Computed values

HSE06@PBE predicts that ordered GaSe$_{0.5}$S$_{0.5}$ [P$\bar{3}$m1] has a theoretical electronic band gap of 1.99 eV.

PBE predicts that Fe3Ni2 [C2/m] has a formation enthalpy of -0.01 eV atom⁻¹.

PBE gives $\mathrm{O_{N}}$ (next to 3 Hf and 3 Ti) in ordered Hf$_{0.25}$Zr$_{0.5}$Ti$_{0.25}$N [R3m] (1 in every 16 substituted) a lattice parameter along the a axis of 3.193 Å, a lattice parameter c of 31.13 Å, an average distance from the dopant site to its 6 nearest neighbors of 2.317 Å and a change in average atomic volume of 0.299 %.

PBE gives $\mathrm{Se_{P}}$ (next to 2 Al and 2 In) in InGaAlP$_{3}$ [Imm2] (1 in every 15 substituted) a lattice parameter along the a axis of 3.996 Å, a b of 4.018 Å, a lattice parameter c of 17.13 Å, an average distance from the dopant site to its 4 nearest neighbors of 2.643 Å and a change in average atomic volume of 1.511 %.

PBEsol gives a (11$\bar{2}$0)-oriented ordered In$_{0.75}$Ga$_{0.25}$P surface [R3m] (4.1-Å-thick slab) an ionization potential (IP) of 5.47 eV.

PBEsol gives a (11$\bar{2}$0)-oriented GeSiCSn surface [P3m1] (3.7-Å-thick slab) a γ$_{surf}$ of 0.84 J/m^2.

PBEsol gives GeSiN2O [P21] a lattice parameter along the a axis of 5.372 Å, a b of 4.987 Å and a lattice parameter c of 5.389 Å.

PBE predicts that a (1 1 1)-oriented Ag surface (21.1-Å-thick slab) (remark: doubtful: it includes the strain energy of another functional's geometry) has a γ$_{surf}$ of 0.73 J/m^2. As measured, Ag (Fm-3m) has a mean surface energy of 1.14 J/m² (crystal-vapor).

PBEsol gives a (10$\bar{1}$0)-oriented NiZnGa$_{2}$ surface [P$\bar{3}$m1] (6.7-Å-thick slab) an electron work function of 4.25 eV.

PBEsol predicts that ordered HfGe$_{0.5}$Si$_{1.5}$N$_{4}$ [Pm] has a mean bond length at the Hf site for 4-fold coordination of 2.016 Å.

LDA predicts that a (1 0 0)-oriented tetragonal CsHF$_{2}$ surface (9.2-Å-thick slab) has an electron affinity of 1.00 eV.

PBEsol gives a (10$\bar{1}$0)-oriented TaMoN$_{2}$ surface [P$\bar{3}$m1] (7.5-Å-thick slab) (remark: doubtful: it includes the strain energy of another functional's geometry) a γ$_{surf}$ of 2.34 J/m^2.

MACE-MPA-0 (machine-learned potential) gives Sc$_{4}$PdPt$_{3}$Sb$_{4}$ [P$\bar{4}$3m] a formation enthalpy of -1.14 eV atom⁻¹.

LAK predicts that ordered Hf$_{0.5}$Ti$_{0.5}$VO$_{4}$ [Pm] (remark: doubtful: it includes the strain energy of another functional's geometry) has a TiVO$_{4}$–HfVO$_{4}$ mixing energy (Pmc21 endmembers as reference) of -1.987 meV atom⁻¹.

MACE-MPA-0 (machine-learned potential) predicts that $\mathrm{B_{C}}$ (site 1 of 5) in Ti$_{2}$Si$_{3}$C$_{5}$ [Cm] (1 in every 15 substituted) has a substitution energy E$_{sub}$ of 1.43 eV.

HSE06@PBE predicts that a (11$\bar{2}$0)-oriented CaZn$_{2}$As$_{2}$ surface [P$\bar{3}$m1] (8.4-Å-thick slab) has an electron affinity of 3.03 eV.